trigonal In<sub>4</sub>Au<sub>3</sub>SnBi (space group P3m1) was studied in r2SCAN+SOC, where its DOS within ~0.4 eV of E<sub>F</sub> equals 0.339 states/eV per atom.

Within rev-vdW-DF2, trigonal ordered Ta<sub>0.5</sub>Nb<sub>0.5</sub>C (space group P-3m1) is found to have a DOS within ~0.4 eV of E<sub>F</sub> of 0.427 states/eV per atom.

CsPdBr3 (space group C2/c) was studied in r2SCAN, where its lattice parameter along the a axis equals 7.639 angstrom, its lattice parameter b equals 12.39 angstrom, its lattice parameter c equals 7.493 angstrom, its ρ equals 4.499 g/cm³, its mean NN distance equals 2.711 angstrom and its lattice parameter β (conventional cell) equals 94.28 degrees.

The (11-20) surface of CoPt2Ni4 (space group R3m) (6.5 Å film) was studied in r2SCAN+rVV10, where its magnetic moment equals 0.9 Bohr magnetons per atom.

Within HSE06, a (100) surface slab of KLiS (thickness of about 13 Å, with substitution of the outermost K by Na) is found to have a calculated E<sub>g</sub> (direct) of 3.679 eV.

The neutral Sb vacancy (V<sub>Sb</sub>) (next to 1 Al and 3 In) in rhombohedral ordered In<sub>0.5</sub>Al<sub>0.5</sub>Sb (space group R3m) (32-atom supercell, elemental reference states) was studied in r2SCAN (remark: doubtful), where its formation energy equals 2.7 eV.

A (100) slab of tetragonal MnCo<sub>3</sub> (space group I4/mmm) (6.9 Å thin film) was studied in HSE06 (remark: doubtful), where its WF equals 4.1 eV.

Within MEAM (force field), a (100) slab of monoclinic CoPd<sub>2</sub> (space group C2/m) (4.8 Å thin film) is found to have a surface energy γ of 1.9 J/m².

K substituting for Ca (site 1 of 3) in Ca5P8 (space group C2/m) (1 in 10) was studied in HSE06 (remark: doubtful: it includes the strain energy of another functional's geometry), where its substitution energy E<sub>sub</sub> equals 3.2 eV.

Neutral interstitial Sc (Sc<sub>i</sub>) in tetragonal CaSc<sub>2</sub>In<sub>9</sub> (space group P4/mmm) (calculated in a cell of 24 atoms) was studied in PBEsol, where its DOS within ~0.4 eV of E<sub>F</sub> equals 0.481 states/eV per atom.

Within PBEsol+DMFT, cubic Mn<sub>2</sub>CoIn (space group F-43m) is found to have a largest lasting magnetic moment of any d shell in the paramagnetic regime of 3.632 μ_B and a highest instantaneous on-site magnetic moment of the d electrons of 3.773 μ_B.

tetragonal AuAsO<sub>4</sub> (space group I-4) was studied in HSE06, where its lattice parameter along the a axis equals 6.039 angstrom, its lattice parameter c equals 4.559 angstrom, its ρ equals 6.709 g/cm³, its mean NN distance equals 1.743 angstrom and its smallest interatomic separation equals 1.696 angstrom.